- the aqueous cleavage of the Si-O bond of Si(CH3)3-OSiH3 (a cluster model of a low-k organosilicate) by water (helped by F⁻), 3 further explicit waters, etchant at 1 mol/L, direct path with no adduct: ωB97M-V/SMD//B3LYP-D4 (remark: this method missed its lab check) Gibbs energy of the reactant complex relative to the separated reactants (25 °C) 32.8 kJ/mol, Gibbs energy of the transition state relative to the separated reactants (Si-O forms, Si-O breaks and H transfer, 25 °C) 114.2 kJ/mol, Gibbs energy of the product complex relative to the separated reactants (25 °C) 35.3 kJ/mol
- aqueous cleavage of the Si-H bond of Si(OSiH3)3-H (a cluster model of silicon's native oxide) by HF with HCl, 3 further explicit waters, etchant at 1 mol/L, its parts already together, associative path: ωB97M-V/SMD//B3LYP-D4 (remark: this method missed its lab check) Gibbs energy of the reactant complex relative to the separated reactants (25 °C) 36.1 kJ/mol, Gibbs energy of the first transition state relative to the separated reactants (Si-F forms and 3 H transfers, 25 °C) 73.0 kJ/mol, Gibbs energy of the intermediate relative to the separated reactants (adduct, 25 °C) 44.0 kJ/mol, Gibbs energy of the second transition state relative to the separated reactants (Si-H breaks and H transfer, 25 °C) 85.9 kJ/mol, Gibbs energy of the product complex relative to the separated reactants (25 °C) -78.3 kJ/mol
- the aqueous cleavage of the Si-Br bond of SiH(SiH3)2-Br (a cluster model of silicon after a halogen's etch) by OH⁻, 3 further explicit waters, etchant at 1 mol/L, direct path with no adduct: ωB97M-V/SMD//B3LYP-D4 (remark: this method missed its lab check) Gibbs energy of the reactant complex relative to the separated reactants (25 °C) 30.0 kJ/mol, Gibbs energy of the product complex relative to the separated reactants (25 °C) -95.0 kJ/mol
- aqueous Sn-O scission with F⁻ as the etching species (Sn(OH)3-OSn(OH)3 cluster for SnO2), no further explicit waters, etchant at 1 mol/L, a path on which the metal first binds the new group: r²SCAN-D4/SMD//B3LYP-D4 (remark: this method missed its lab check; includes the metal's uptake of water; the metal may hold too few waters; with so few waters the separated reactants lie too high, so the etchant seems too reactive; forms with a further bridge, which can be much lower, were left out) Gibbs energy of the reactant complex relative to the separated reactants (25 °C) -61.9 kJ/mol, Gibbs energy of the intermediate relative to the separated reactants (with the bond whole and a new group other than water on the metal, 25 °C) -128.4 kJ/mol, Gibbs energy of the second transition state relative to the separated reactants (Sn-O breaks, 25 °C) -23.8 kJ/mol, Gibbs energy of the product complex relative to the separated reactants (25 °C) -31.9 kJ/mol
- combined attack of HF and H3O⁺ on a Si(OH)3-OSi(OH)F2 cluster representing SiO2 with Si–O bond rupture in aqueous medium, 3 further explicit waters, etchant at 1 mol/L, its parts already together, associative path: LC-ωPBE-D3(BJ)/SMD//B3LYP-D4 (remark: this method missed its lab check) Gibbs energy of the reactant complex relative to the separated reactants (25 °C) 26.2 kJ/mol, Gibbs energy of the first transition state relative to the separated reactants (Si-F forms and 2 H transfers, 25 °C) 62.3 kJ/mol, Gibbs energy of the first intermediate relative to the separated reactants (adduct, 25 °C) 16.8 kJ/mol, Gibbs energy of the second intermediate relative to the separated reactants (adduct, 25 °C) 29.7 kJ/mol, Gibbs energy of the third transition state relative to the separated reactants (Si-O breaks and H transfer, 25 °C) 40.1 kJ/mol, Gibbs energy of the product complex relative to the separated reactants (25 °C) 11.6 kJ/mol
- the aqueous cleavage of the Si-N bond of Si(OH)3-NHCH3 (a cluster model of SiCN) by HF2⁻, 3 further explicit waters, etchant at 1 mol/L, associative path: ωB97M-V/SMD//B3LYP-D4 (remark: this method missed its lab check) Gibbs energy of the reactant complex relative to the separated reactants (25 °C) -0.2 kJ/mol, Gibbs energy of the first transition state relative to the separated reactants (Si-F forms, 25 °C) 21.8 kJ/mol, Gibbs energy of the intermediate relative to the separated reactants (adduct, 25 °C) -35.8 kJ/mol, Gibbs energy of the second transition state relative to the separated reactants (Si-N breaks, 25 °C) -24.0 kJ/mol, Gibbs energy of the product complex relative to the separated reactants (25 °C) -52.6 kJ/mol
- Si–Cl cleavage reaction of SiCl2(OH)-Cl with HF2⁻ in water, 3 further explicit waters, etchant at 1 mol/L, associative path: LC-ωPBE-D3(BJ)/SMD//B3LYP-D4 (remark: this method missed its lab check) Gibbs energy of the reactant complex relative to the separated reactants (25 °C) 24.8 kJ/mol, Gibbs energy of the first transition state relative to the separated reactants (Si-F forms and H transfer, 25 °C) 40.7 kJ/mol, Gibbs energy of the intermediate relative to the separated reactants (adduct, 25 °C) -12.1 kJ/mol, Gibbs energy of the second transition state relative to the separated reactants (Si-Cl breaks, 25 °C) -3.6 kJ/mol, Gibbs energy of the product complex relative to the separated reactants (25 °C) -60.1 kJ/mol
- aqueous cleavage of the Si-O bond of Si(CH3)3-OSi(OH)3 (a cluster model of a silylated oxide or low-k film) by water (helped by H2SO4), 3 further explicit waters, etchant at 1 mol/L, its parts already together, direct path with no adduct: LC-ωPBE-D3(BJ)/SMD//B3LYP-D4 (remark: this method missed its lab check) Gibbs energy of the reactant complex relative to the separated reactants (25 °C) 13.2 kJ/mol, Gibbs energy of the transition state relative to the separated reactants (Si-O forms, Si-O breaks and H transfer, 25 °C) 88.2 kJ/mol, Gibbs energy of the product complex relative to the separated reactants (25 °C) 35.3 kJ/mol
- cleavage of the Zn–O bond of the Zn(OH)(H2O)2–OIn(OH)2(H2O) cluster by H3PO4 in aqueous solution (model of In, Ga, Zn or Sn oxide, e.g. IGZO or ITO), 3 further explicit waters, etchant at 1 mol/L, a path on which the metal first binds the new group: r²SCAN-D4/SMD//B3LYP-D4 (remark: this method missed its lab check; includes the metal's uptake of water; the metal may hold too few waters; forms with a further bridge, which can be much lower, were left out) Gibbs energy of the reactant complex relative to the separated reactants (25 °C) -61.0 kJ/mol, Gibbs energy of the first transition state relative to the separated reactants (Zn-O forms, 25 °C) -51.9 kJ/mol, Gibbs energy of the intermediate relative to the separated reactants (with the bond whole and a new group other than water on the metal, 25 °C) -85.7 kJ/mol, Gibbs energy of the second transition state relative to the separated reactants (Zn-O breaks, 25 °C) -53.7 kJ/mol, Gibbs energy of the product complex relative to the separated reactants (25 °C) -70.4 kJ/mol
- oxidation of the Si–Sn bond in the SiGeSn cluster model SiF3-SnH3 by HO2⁻ in water, 3 further explicit waters, etchant at 1 mol/L, multistep oxidation: LC-ωPBE-D3(BJ)/SMD//B3LYP-D4 (remark: this method missed its lab check) Gibbs energy of the reactant complex relative to the separated reactants (25 °C) 19.5 kJ/mol, Gibbs energy of the first transition state relative to the separated reactants (Si-O forms and H transfer, 25 °C) 22.2 kJ/mol, Gibbs energy of the first intermediate relative to the separated reactants (adduct, 25 °C) -56.1 kJ/mol, Gibbs energy of the second transition state relative to the separated reactants (Si-Sn breaks, 25 °C) -15.8 kJ/mol, Gibbs energy of the second intermediate relative to the separated reactants (with the bond broken and a new group on the center, 25 °C) -34.8 kJ/mol, Gibbs energy of the third intermediate relative to the separated reactants (with the bond broken and a new group on the center, 25 °C) -26.2 kJ/mol
- aqueous cleavage of the Sn-O bond of Sn(OH)3-OIn(OH)2(H2O) (a cluster model of an oxide of In, Ga, Zn or Sn, such as IGZO or ITO) by OH⁻, 3 further explicit waters, etchant at 1 mol/L, hydrolysis: r²SCAN-D4/SMD//B3LYP-D4 (remark: this method missed its lab check; includes the metal's uptake of water; the metal may hold too few waters; forms with a further bridge, which can be much lower, were left out) Gibbs energy of the reactant complex relative to the separated reactants (25 °C) -133.1 kJ/mol, Gibbs energy of the transition state relative to the separated reactants (Sn-O breaks, 25 °C) -91.9 kJ/mol, Gibbs energy of the product complex relative to the separated reactants (25 °C) -93.6 kJ/mol
- aqueous cleavage of the Sc-N bond of Sc(OH)2(H2O)-NHSc(OH)2(H2O) (a cluster model of ScN) by H2O2 (keeping its O-O bond), 3 further explicit waters, etchant at 1 mol/L, a path on which the metal first binds the new group: ωB97M-V/C-PCM//B3LYP-D4 (remark: this method missed its lab check; includes the metal's uptake of water; the metal may hold too few waters; forms with a further bridge, which can be much lower, were left out) Gibbs energy of the reactant complex relative to the separated reactants (25 °C) -63.6 kJ/mol, Gibbs energy of the first transition state relative to the separated reactants (Sc-O forms, 25 °C) -59.2 kJ/mol, Gibbs energy of the first intermediate relative to the separated reactants (with the bond whole and a new group other than water on the metal, 25 °C) -85.2 kJ/mol, Gibbs energy of the second transition state relative to the separated reactants (H transfer, 25 °C) -76.3 kJ/mol, Gibbs energy of the second intermediate relative to the separated reactants (with the bond whole and a new group other than water on the metal, 25 °C) -96.7 kJ/mol, Gibbs energy of the third transition state relative to the separated reactants (Sc-N breaks and H transfer, 25 °C) -29.8 kJ/mol
- aqueous cleavage of the Ge-H bond of GeH(GeH3)2-H (a cluster model of germanium) by F⁻ with NH4⁺, 3 further explicit waters, etchant at 1 mol/L, its parts already together, direct path with no adduct: ωB97M-V/SMD//B3LYP-D4 (remark: this method missed its lab check) Gibbs energy of the reactant complex relative to the separated reactants (25 °C) 26.6 kJ/mol, Gibbs energy of the transition state relative to the separated reactants (Ge-F forms, Ge-H breaks and H transfer, 25 °C) 149.2 kJ/mol, Gibbs energy of the product complex relative to the separated reactants (25 °C) 44.4 kJ/mol
- aqueous-phase hydrolysis of the B-O linkage by H3O⁺ in the B(OH)2-OB(OH)2 cluster representing B2O3, 3 further explicit waters, etchant at 1 mol/L, associative path: ωB97M-V/C-PCM//B3LYP-D4 (remark: this method missed its lab check; probably too high, as the hydronium must stay beside the bond) Gibbs energy of the reactant complex relative to the separated reactants (25 °C) 30.7 kJ/mol, Gibbs energy of the first transition state relative to the separated reactants (B-O forms, 25 °C) 65.3 kJ/mol, Gibbs energy of the first intermediate relative to the separated reactants (adduct, 25 °C) 59.4 kJ/mol, Gibbs energy of the second transition state relative to the separated reactants (H transfer, 25 °C) 76.7 kJ/mol, Gibbs energy of the second intermediate relative to the separated reactants (adduct, 25 °C) 67.7 kJ/mol, Gibbs energy of the third transition state relative to the separated reactants (B-O breaks and H transfer, 25 °C) 68.9 kJ/mol
- OH⁻-mediated Ge–O bond scission in the GeO2 model cluster Ge(OH)3-OGeH3 in water, 3 further explicit waters, etchant at 1 mol/L, associative path: LC-ωPBE-D3(BJ)/SMD//B3LYP-D4 (remark: this method missed its lab check) Gibbs energy of the reactant complex relative to the separated reactants (25 °C) -0.5 kJ/mol, Gibbs energy of the first transition state relative to the separated reactants (Ge-O forms and H transfer, 25 °C) 37.0 kJ/mol, Gibbs energy of the intermediate relative to the separated reactants (adduct, 25 °C) -1.8 kJ/mol, Gibbs energy of the second transition state relative to the separated reactants (Ge-O breaks, 25 °C) 33.5 kJ/mol, Gibbs energy of the product complex relative to the separated reactants (25 °C) 9.4 kJ/mol
- aqueous oxidation of the Si-Si bond of Si(SiH3)(OH)2-SiH3 (a cluster model of silicon) by peracetic acid with HF, 3 further explicit waters, etchant at 1 mol/L, its parts already together, multistep oxidation: r²SCAN-D4/SMD//B3LYP-D4 (remark: this method missed its lab check) Gibbs energy of the reactant complex relative to the separated reactants (25 °C) 7.0 kJ/mol, Gibbs energy of the first transition state relative to the separated reactants (Si-O forms and H transfer, 25 °C) 56.8 kJ/mol, Gibbs energy of the intermediate relative to the separated reactants (adduct, 25 °C) 49.3 kJ/mol, Gibbs energy of the second transition state relative to the separated reactants (Si-O forms, Si-Si breaks, O-O breaks and 3 H transfers, 25 °C) 42.5 kJ/mol, Gibbs energy of the product complex relative to the separated reactants (25 °C) -525.6 kJ/mol
- aqueous cleavage of the Si-O bond of Si(OCH3)2(CH=CH2)-OCH3 by acid hydrolysis with H3O⁺, 3 further explicit waters, etchant at 1 mol/L, associative path: ωB97M-V/SMD//B3LYP-D4 (remark: this method missed its lab check; probably too high, as the hydronium must stay beside the bond) Gibbs energy of the reactant complex relative to the separated reactants (25 °C) 23.0 kJ/mol, Gibbs energy of the first transition state relative to the separated reactants (Si-O forms and H transfer, 25 °C) 76.9 kJ/mol, Gibbs energy of the intermediate relative to the separated reactants (adduct, 25 °C) 64.6 kJ/mol, Gibbs energy of the second transition state relative to the separated reactants (Si-O breaks and H transfer, 25 °C) 66.5 kJ/mol, Gibbs energy of the product complex relative to the separated reactants (25 °C) 20.8 kJ/mol
- aqueous cleavage of the Si-H bond of Si(SiH3)3-H (a cluster model of silicon) by water (helped by ethylenediamine), 3 further explicit waters, etchant at 1 mol/L, associative path: PBE0-D3(BJ)/SMD//B3LYP-D4 (remark: this method missed its lab check) Gibbs energy of the reactant complex relative to the separated reactants (25 °C) 24.4 kJ/mol, Gibbs energy of the first transition state relative to the separated reactants (Si-O forms, 25 °C) 70.4 kJ/mol, Gibbs energy of the intermediate relative to the separated reactants (adduct, 25 °C) 56.9 kJ/mol, Gibbs energy of the second transition state relative to the separated reactants (Si-H breaks and H transfer, 25 °C) 83.2 kJ/mol, Gibbs energy of the product complex relative to the separated reactants (25 °C) -19.4 kJ/mol
- aqueous-phase Si–N bond cleavage by H2O in the silicon nitride model cluster Si(OH)3-N(SiH3)2, 3 further explicit waters, in pure water, associative path: ωB97M-V/SMD//B3LYP-D4 (remark: this method missed its lab check) Gibbs energy of the reactant complex relative to the separated reactants (25 °C) 9.9 kJ/mol, Gibbs energy of the first intermediate relative to the separated reactants (adduct, 25 °C) 97.4 kJ/mol, Gibbs energy of the second transition state relative to the separated reactants (H transfer, 25 °C) 102.1 kJ/mol, Gibbs energy of the second intermediate relative to the separated reactants (adduct, 25 °C) 48.4 kJ/mol, Gibbs energy of the third transition state relative to the separated reactants (Si-N breaks, 25 °C) 48.6 kJ/mol, Gibbs energy of the product complex relative to the separated reactants (25 °C) -11.6 kJ/mol
- oxidative attack of H2O2 on the Ge–Ge bond of the SiGe model cluster Ge(GeH3)(SiH3)(OH)-GeH3 in aqueous solution, 3 further explicit waters, etchant at 1 mol/L, multistep oxidation: ωB97M-V/SMD//B3LYP-D4 (remark: this method missed its lab check) Gibbs energy of the reactant complex relative to the separated reactants (25 °C) 19.9 kJ/mol, Gibbs energy of the intermediate relative to the separated reactants (adduct, 25 °C) 111.1 kJ/mol, Gibbs energy of the second transition state relative to the separated reactants (Ge-O forms, Ge-Ge breaks, O-O breaks and H transfer, 25 °C) 152.4 kJ/mol, Gibbs energy of the product complex relative to the separated reactants (25 °C) -349.1 kJ/mol
- aqueous Si-O scission with F⁻ as the etching species (Si(OSiH3)(OH)2-OSiH3 cluster for SiO2), 3 further explicit waters, etchant at 1 mol/L, associative path: LC-ωPBE-D3(BJ)/SMD//B3LYP-D4 (remark: this method missed its lab check) Gibbs energy of the reactant complex relative to the separated reactants (25 °C) 24.7 kJ/mol, Gibbs energy of the first transition state relative to the separated reactants (Si-F forms, 25 °C) 47.0 kJ/mol, Gibbs energy of the intermediate relative to the separated reactants (adduct, 25 °C) 36.6 kJ/mol, Gibbs energy of the second transition state relative to the separated reactants (Si-O breaks, 25 °C) 78.0 kJ/mol, Gibbs energy of the product complex relative to the separated reactants (25 °C) 43.5 kJ/mol
- aqueous Al-N bond-breaking reaction between HCl and the [Al(OH)3-NH2]⁻ cluster model of AlN in caustic solution, 3 further explicit waters, etchant at 1 mol/L, its parts already together, a path on which the metal first binds the new group: ωB97M-V/SMD//B3LYP-D4 (remark: this method missed its lab check; includes the metal's uptake of water; the metal may hold too few waters) Gibbs energy of the reactant complex relative to the separated reactants (25 °C) -109.7 kJ/mol, Gibbs energy of the first transition state relative to the separated reactants (Al-Cl forms, 25 °C) -100.7 kJ/mol, Gibbs energy of the intermediate relative to the separated reactants (with the bond whole and a new group other than water on the metal, 25 °C) -109.1 kJ/mol, Gibbs energy of the second transition state relative to the separated reactants (Al-N breaks, 25 °C) -70.1 kJ/mol, Gibbs energy of the product complex relative to the separated reactants (25 °C) -87.9 kJ/mol
- borosilicate glass (BSG) wet-etch step in which aqueous OH⁻ cleaves the B–O bond of the model cluster [B(OH)2F-OSiH3]⁻, 3 further explicit waters, etchant at 1 mol/L, dissociative path: PBE0-D3(BJ)/SMD//B3LYP-D4 (remark: this method missed its lab check; continuum solvation is poor at so high a charge) Gibbs energy of the reactant complex relative to the separated reactants (25 °C) 32.2 kJ/mol, Gibbs energy of the first transition state relative to the separated reactants (B-O breaks, 25 °C) 74.2 kJ/mol, Gibbs energy of the intermediate relative to the separated reactants (with the bond broken and nothing in its place, 25 °C) 31.7 kJ/mol, Gibbs energy of the second transition state relative to the separated reactants (B-O forms and 2 H transfers, 25 °C) 73.8 kJ/mol, Gibbs energy of the product complex relative to the separated reactants (25 °C) 5.9 kJ/mol
- the aqueous cleavage of the Si-Si bond of SiH2(OH)-SiF3 (a cluster model of silicon) by HF, 3 further explicit waters, etchant at 1 mol/L, associative path: DLPNO-CCSD(T)/CBS//B3LYP-D4 plus ωB97M-V/SMD solvation (remark: this method missed its lab check) Gibbs energy of the reactant complex relative to the separated reactants (25 °C) 24.4 kJ/mol, Gibbs energy of the first transition state relative to the separated reactants (Si-F forms and 2 H transfers, 25 °C) 48.9 kJ/mol, Gibbs energy of the first intermediate relative to the separated reactants (adduct, 25 °C) 28.8 kJ/mol, Gibbs energy of the second transition state relative to the separated reactants (Si-Si breaks, 25 °C) 50.2 kJ/mol, Gibbs energy of the second intermediate relative to the separated reactants (with the bond broken and a new group on the center, 25 °C) 38.6 kJ/mol, Gibbs energy of the third transition state relative to the separated reactants (Si-O forms and H transfer, 25 °C) 30.5 kJ/mol
- hydrolytic splitting of the B(OH)2-OSi(OH)3 cluster (borosilicate glass model) at its B-O linkage by H3O⁺ in acidic aqueous solution, 1 further explicit water, etchant at 1 mol/L, associative path: ωB97M-V/SMD//B3LYP-D4 (remark: this method missed its lab check; with so few waters the separated reactants lie too high, so the etchant seems too reactive) Gibbs energy of the reactant complex relative to the separated reactants (25 °C) 20.1 kJ/mol, Gibbs energy of the first transition state relative to the separated reactants (B-O forms, 25 °C) 56.2 kJ/mol, Gibbs energy of the first intermediate relative to the separated reactants (adduct, 25 °C) 49.0 kJ/mol, Gibbs energy of the second intermediate relative to the separated reactants (adduct, 25 °C) 71.6 kJ/mol, Gibbs energy of the third transition state relative to the separated reactants (B-O breaks and H transfer, 25 °C) 73.6 kJ/mol, Gibbs energy of the product complex relative to the separated reactants (25 °C) 32.6 kJ/mol
- Si–N bond rupture upon H3PO4 attack on the silicon nitride model compound Si(NHSiH3)3-NH2 in aqueous media, 3 further explicit waters, etchant at 1 mol/L, associative path: r²SCAN-D4/SMD//B3LYP-D4 (remark: this method missed its lab check) Gibbs energy of the reactant complex relative to the separated reactants (25 °C) -10.4 kJ/mol, Gibbs energy of the first transition state relative to the separated reactants (Si-O forms, 25 °C) 16.5 kJ/mol, Gibbs energy of the first intermediate relative to the separated reactants (adduct, 25 °C) -27.5 kJ/mol, Gibbs energy of the second transition state relative to the separated reactants (H transfer, 25 °C) -27.5 kJ/mol, Gibbs energy of the second intermediate relative to the separated reactants (adduct, 25 °C) -31.6 kJ/mol, Gibbs energy of the third transition state relative to the separated reactants (Si-N breaks, 25 °C) -8.3 kJ/mol
- aqueous cleavage of the Zn-O bond of Zn(OH)(H2O)2-OSn(OH)3 (a cluster model of an oxide of In, Ga, Zn or Sn, such as IGZO or ITO) by H2O2 (keeping its O-O bond), 3 further explicit waters, etchant at 1 mol/L, a path on which the metal first binds the new group: r²SCAN-D4/SMD//B3LYP-D4 (remark: this method missed its lab check; includes the metal's uptake of water; the metal may hold too few waters; forms with a further bridge, which can be much lower, were left out) Gibbs energy of the reactant complex relative to the separated reactants (25 °C) -79.0 kJ/mol, Gibbs energy of the first transition state relative to the separated reactants (Zn-O forms, 25 °C) -62.5 kJ/mol, Gibbs energy of the intermediate relative to the separated reactants (with the bond whole and a new group other than water on the metal, 25 °C) -69.0 kJ/mol, Gibbs energy of the second transition state relative to the separated reactants (2 Zn-O bonds break, 25 °C) -56.7 kJ/mol, Gibbs energy of the product complex relative to the separated reactants (25 °C) -61.0 kJ/mol
- aqueous cleavage of the Si-Si bond of SiH-Si under the dimer of a nine-atom cage cut from Si(100) and capped with H (a cluster model of silicon) by F⁻, 3 further explicit waters, etchant at 1 mol/L, direct path with no adduct: PBE0-D3(BJ)/SMD//B3LYP-D4 (remark: this method missed its lab check) Gibbs energy of the reactant complex relative to the separated reactants (25 °C) 31.6 kJ/mol, Gibbs energy of the first transition state relative to the separated reactants (Si-F forms and Si-Si breaks, 25 °C) 107.6 kJ/mol, Gibbs energy of the intermediate relative to the separated reactants (with the bond broken and a new group on the center, 25 °C) 92.3 kJ/mol, Gibbs energy of the second transition state relative to the separated reactants (H transfer, 25 °C) 122.6 kJ/mol, Gibbs energy of the product complex relative to the separated reactants (25 °C) 3.5 kJ/mol
- aqueous-phase scission of the aluminum–oxygen bond in AlF2(H2O)-OAl(OH)2(H2O) (a molecular model for Al2O3) by H3PO4, 3 further explicit waters, etchant at 1 mol/L, a path on which the metal first binds the new group: PBE0-D3(BJ)/SMD//B3LYP-D4 (remark: this method missed its lab check; includes the metal's uptake of water; the metal may hold too few waters; forms with a further bridge, which can be much lower, were left out) Gibbs energy of the reactant complex relative to the separated reactants (25 °C) -23.8 kJ/mol, Gibbs energy of the first transition state relative to the separated reactants (Al-O forms, 25 °C) -7.7 kJ/mol, Gibbs energy of the intermediate relative to the separated reactants (with the bond whole and a new group other than water on the metal, 25 °C) -46.9 kJ/mol, Gibbs energy of the second transition state relative to the separated reactants (Al-O breaks, 25 °C) -16.4 kJ/mol, Gibbs energy of the product complex relative to the separated reactants (25 °C) -43.2 kJ/mol
- Si–Ge bond cleavage in SiH2(GeH3)-GeH3 (a cluster model of SiGe) by aqueous F⁻ in the presence of NH4⁺, 3 further explicit waters, etchant at 1 mol/L, its parts already together, direct path with no adduct: r²SCAN-D4/SMD//B3LYP-D4 (remark: this method missed its lab check) Gibbs energy of the reactant complex relative to the separated reactants (25 °C) 30.1 kJ/mol, Gibbs energy of the first intermediate relative to the separated reactants (with the bond broken and a new group on the center, 25 °C) 76.2 kJ/mol, Gibbs energy of the second intermediate relative to the separated reactants (with the bond broken and a new group on the center, 25 °C) 80.5 kJ/mol, Gibbs energy of the third transition state relative to the separated reactants (H transfer, 25 °C) 80.5 kJ/mol, Gibbs energy of the product complex relative to the separated reactants (25 °C) -3.8 kJ/mol
- the aqueous cleavage of the Si-O bond of SiF2-O in the ring SiF2O(SiH2O)3 (a cluster model of SiO2) by HF with H3O⁺, 3 further explicit waters, etchant at 1 mol/L, its parts already together, associative path: r²SCAN-D4/SMD//B3LYP-D4 (remark: this method missed its lab check) Gibbs energy of the reactant complex relative to the separated reactants (25 °C) 33.7 kJ/mol, Gibbs energy of the first transition state relative to the separated reactants (Si-F forms and H transfer, 25 °C) 52.3 kJ/mol, Gibbs energy of the first intermediate relative to the separated reactants (adduct, 25 °C) 39.1 kJ/mol, Gibbs energy of the second intermediate relative to the separated reactants (adduct, 25 °C) 47.0 kJ/mol, Gibbs energy of the third intermediate relative to the separated reactants (adduct, 25 °C) 52.0 kJ/mol, Gibbs energy of the product complex relative to the separated reactants (25 °C) 43.9 kJ/mol
- Si–Cl bond cleavage in Si(OH)3-Cl by HF in aqueous solution, 3 further explicit waters, etchant at 1 mol/L, direct path with no adduct: ωB97M-V/C-PCM//B3LYP-D4 (remark: this method missed its lab check) Gibbs energy of the reactant complex relative to the separated reactants (25 °C) 20.4 kJ/mol, Gibbs energy of the transition state relative to the separated reactants (Si-F forms, Si-Cl breaks and 2 H transfers, 25 °C) 50.7 kJ/mol, Gibbs energy of the product complex relative to the separated reactants (25 °C) -28.7 kJ/mol